the aqueous cleavage of the Ge-O bond of Ge(OH)3-OGe(OH)3 (a cluster model of GeO2) by oxalic acid, 3 further explicit waters, etchant at 1 mol/L, associative path
functional: PBE0-D3(BJ)/SMD//B3LYP-D4
remark: this method missed its lab check; the vibrations don't confirm a saddle
Gibbs energy ΔG of transition state 6 (germanium–oxygen bond cleavage) at 25 °C referenced to the reactants at infinite separation: 31.8 kJ mol⁻¹